Task: estimate the GGA-PBE result for Sr2ZrRuO6 [C2/m] (-2.4% uniaxial strain along [001], other dimensions held).
Answer: net magnetic moment μ 0.20 μB/atom

Q: What does PBE+D3(BJ) give for ordered In0.5Ga0.5S [P63mc] (remark: without LO-TO splitting)?
A: The highest Γ-point phonon frequency is 323 cm⁻¹.

Q: What does GW (G₀W₀@PBE) give for rock-salt BaTe [Fm-3m]?
A: The theoretical band gap is 2.54 eV.

Q: What does LDA give for WMoN2 [Pmm2]?
A: The electronic density of states near the Fermi level (within about 0.2 eV) is 0.515 states/eV per atom.

Q: What does r²SCAN give for Ti3Zr2HfN6 [Cm] ((001) plane strained biaxially by +3%)?
A: The maximum first-shell N–neighbour separation r_max is 2.330 Å and the out-of-plane strain ε⊥ for the (001) orientation is -1.534 %.

Q: What does GGA-PBE give for NbV2N3 [P-6m2]?
A: The theoretical band gap is 0.00 eV.

Task: estimate the GLLB-SC result for ordered Ga0.5Al0.5N [P3m1] (+1.5% uniaxial strain parallel to [0001]).
Answer: harmonic average of the effective mass of holes over crystal directions 0.732 m0

Task: estimate the GGA-PBEsol result for ZnNiLa2Sb4 [P-4m2] (at a pressure of 4 GPa).
Answer: cell length a 4.270 Å, lattice parameter c 10.06 Å, density 8.049 g/cc and average nearest-neighbor distance 2.864 Å